Calculated properties

Q: What does DFT (r2SCAN) give for CuIr2Zn [P4mm, no. 99] (+0.75% uniaxial strain along [100])?
A: The lattice parameter c is 7.211 Å, the calculated density is 15.85 g/cm³, the nearest-neighbor distance averaged over all atoms is 2.616 Å, the shortest Cu–neighbor distance in the first coordination shell is 2.579 Å, the longest Cu–neighbour distance in the first coordination sphere is 2.740 Å and the mean transverse strain ε_trans is -0.304 %.